Computed values

With PET-MAD-S 1.6 (machine-learned potential), we obtain for trigonal Si₄Ge₂CSn (P3m1, No. 156) (P3m1 chemical order, 23% hetero-pairs) a configurational energy relative to the ordered P3m1 structure containing 31% unlike pairs of -213.1 meV/atom.

Calculations on trigonal Mo₂SSe₂Te (P3m1, No. 156) (P3m1 chemical order, 27% hetero-pairs) with SCAN (remark: doubtful: it includes the strain energy of another functional's geometry) yield a configurational energy relative to the ordered P3m1 structure containing 31% unlike pairs of -2.124 meV/atom.